Computed values

We ran DFT-HSE06 on a neutral Mo vacancy in Mo3N2 in C2/c (30-atom cell, Mo-rich) (remark: doubtful: it includes the strain energy of another functional's geometry) and found that its defect formation enthalpy ΔHf is 0.45 eV.
We ran DFT-PBEsol on the V(Sr)^{0} defect (site 2 of 2) in Sr3FeCu2O9 in P-3 (supercell size: 45 atoms, reference: pure elements) and found that its defect formation enthalpy ΔHf is 9.10 eV.
We ran r2SCAN+D3(BJ) on a neutral Zr-on-V antisite in ZrVRh6 in P4/mmm (32-atom cell, from the pure elements) and found that its defect formation enthalpy ΔHf is -1.10 eV.
We ran MACE-MPA-0 (machine-learned potential) on the Sr(i)^{0} defect in SrNi2Ge in P63/mmc (supercell size: 32 atoms, reference: pure elements) and found that its defect formation enthalpy ΔHf is 2.79 eV.
We ran DFT-HSE06 on the Pt(Sn)^{0} defect in Pt5AlSn in P4/mmm (supercell size: 28 atoms, reference: pure elements) (remark: doubtful: it includes the strain energy of another functional's geometry) and found that its defect formation enthalpy ΔHf is 2.37 eV.
We ran r2SCAN+rVV10 on the V(Y)^{0} defect in YGaF6 in Fm-3m (supercell size: 32 atoms, reference: pure elements) and found that its defect formation enthalpy ΔHf is 22.19 eV.
We ran DFT-HSE06 on a neutral As vacancy (site 1 of 3) in Ga4BAs3Sb2 in R3m (40-atom cell, from the pure elements) (remark: doubtful: it includes the strain energy of another functional's geometry) and found that its defect formation enthalpy ΔHf is 2.97 eV.
When the V(Au)^{0} defect (12-fold site) in Au7AgGa2Sb2 in I4/mmm (supercell size: 24 atoms, reference: pure elements) is calculated with PET-OMAD-S (machine-learned potential), the defect formation enthalpy ΔHf is 0.64 eV.
We ran MACE-MPA-0 (machine-learned potential) on the N(i)^{0} defect in Ir2InO6 in P-31m (supercell size: 27 atoms, reference: pure elements) and found that its defect formation enthalpy ΔHf is 2.24 eV.
We ran vdW-DF3-opt1 on the V(N)^{0} defect (next to 4 Al) in InAl5N3As3 in Cm (supercell size: 36 atoms, reference: pure elements) (remark: doubtful: it includes the strain energy of another functional's geometry) and found that its defect formation enthalpy ΔHf is 2.67 eV.
We ran DFT-PBEsol on the He(i)^{0} defect in TiNi7 in P-6m2 (in the nickel-rich limit, using a cell of 24 atoms) and found that its defect formation enthalpy ΔHf is 4.37 eV.
When the V(Sc)^{0} defect in ScZnGaAl in Pmmm (supercell size: 32 atoms, reference: pure elements) is calculated with DFT-PBEsol, the defect formation enthalpy ΔHf is 2.83 eV.
We ran MS-PBEl on the V(Pt)^{0} defect (4-fold site) in Y2Pt3AuGa4 in P-4m2 (supercell size: 30 atoms, reference: pure elements) (remark: doubtful: it includes the strain energy of another functional's geometry) and found that its defect formation enthalpy ΔHf is 1.64 eV.
When the V(Ir)^{0} defect (site 2 of 2) in Ir2Ni in Pnma (in the iridium-rich limit, using a cell of 24 atoms) is calculated with vdW-DF3-opt2 (remark: doubtful: it includes the strain energy of another functional's geometry), the defect formation enthalpy ΔHf is 1.52 eV.
We ran DFT-HSE06 on the V(As)^{0} defect (site 4 of 5) in GaAl5As5Sb in Pm (supercell size: 48 atoms, reference: pure elements) (remark: doubtful: it includes the strain energy of another functional's geometry) and found that its defect formation enthalpy ΔHf is 4.58 eV.
We ran DFT-r2SCAN on a neutral N interstitial in Y4CNO2 in I4/mmm (32-atom cell, from the pure elements) and found that its defect formation enthalpy ΔHf is -0.13 eV.
When the V(As)^{0} defect in LaCu4AsP2 in P4/nmm (supercell size: 32 atoms, reference: pure elements) is calculated with DFT-HSE06 (remark: doubtful: it includes the strain energy of another functional's geometry), the defect formation enthalpy ΔHf is 1.99 eV.
When a neutral Pu vacancy in PuPt2 in Fd-3m (24-atom cell, Pt-rich) is calculated with SevenNet-0 (machine-learned potential), the defect formation enthalpy ΔHf is -3.11 eV.
We ran DFT-HSE06 on the V(Sc)^{0} defect (6-fold site) in MgSc4ZnO8 in R3m (supercell size: 28 atoms, reference: pure elements) and found that its defect formation enthalpy ΔHf is 13.67 eV.
We ran r2SCAN+rVV10+SOC on a neutral Ti-on-Pd antisite (site 3 of 3) in Ti2Pd3Te8Se2 in P3m1 (45-atom cell, from the pure elements) (remark: doubtful: it includes the strain energy of another functional's geometry) and found that its defect formation enthalpy ΔHf is -1.19 eV.
We ran DFT-HSE06 on the Sn(i)^{0} defect in Pb2SnS2Se in P1 (supercell size: 36 atoms, reference: pure elements) and found that its defect formation enthalpy ΔHf is 1.78 eV.
We ran optB88-vdW on the C(i)^{0} defect in Ti2WTa2C5 in R3m (supercell size: 40 atoms, reference: pure elements) (remark: doubtful: it includes the strain energy of another functional's geometry) and found that its defect formation enthalpy ΔHf is 5.50 eV.
When a neutral Ir vacancy in MoIrSi in Pnma (24-atom cell, from the pure elements) is calculated with DFT-PBEsol, the defect formation enthalpy ΔHf is 2.26 eV.
When the S(i)^{0} defect in NaAuS2O8 in P21/c (supercell size: 48 atoms, reference: pure elements) is calculated with r2SCAN+rVV10 (remark: doubtful: it includes the strain energy of another functional's geometry), the defect formation enthalpy ΔHf is 1.42 eV.
We ran DFT-r2SCAN on the V(Pb)^{0} defect in BaPb2S3 in P-3m1 (supercell size: 24 atoms, reference: pure elements) and found that its defect formation enthalpy ΔHf is 3.06 eV.
We ran vdW-DF-cx on the S(i)^{0} defect in Sb6S2Te7 in P-1 (supercell size: 30 atoms, reference: pure elements) (remark: doubtful: it includes the strain energy of another functional's geometry) and found that its defect formation enthalpy ΔHf is 0.29 eV.
When the V(As)^{0} defect (site 2 of 5) in Ga3Al3As5Sb in Pm (supercell size: 24 atoms, reference: pure elements) is calculated with DFT-PBEsol, the defect formation enthalpy ΔHf is 2.89 eV.
When the H(i)^{0} defect in Zr3C2 in R-3m (in the carbon-rich limit, using a cell of 35 atoms) is calculated with rev-vdW-DF2 (remark: doubtful: it includes the strain energy of another functional's geometry), the defect formation enthalpy ΔHf is -0.79 eV.
We ran DFT-HSE06 on the Li(i)^{0} defect in Ge5Si in R32 (in the germanium-rich limit, using a cell of 48 atoms) (remark: doubtful: it includes the strain energy of another functional's geometry) and found that its defect formation enthalpy ΔHf is 0.46 eV.
We ran DFT-PBEsol on the V(Cs)^{0} defect (next to 2 As, 4 Ca, 4 Cs and 4 P) in Cs2Ca2PAs in P4mm (supercell size: 48 atoms, reference: pure elements) and found that its defect formation enthalpy ΔHf is 1.86 eV.
When the V(Ba)^{0} defect (site 2 of 2) in Ba3Rh2BiO9 in P-3m1 (supercell size: 30 atoms, reference: pure elements) is calculated with DFT-PBEsol, the defect formation enthalpy ΔHf is 7.50 eV.
We ran DFT-PBEsol on the V(Ca)^{0} defect in BaCaSbBr in R-3m (supercell size: 32 atoms, reference: pure elements) and found that its defect formation enthalpy ΔHf is 4.08 eV.